DFT results

According to vdW-DF-C09, MnCuZn6 [Fm-3m] (remark: not the ground state) has a net spin moment of 0.27 μ_B/atom.
At the r2SCAN meta-GGA level, Ni5Ba6O15 [R32] (at 6 GPa) shows a net spin moment of 0.08 μ_B/atom.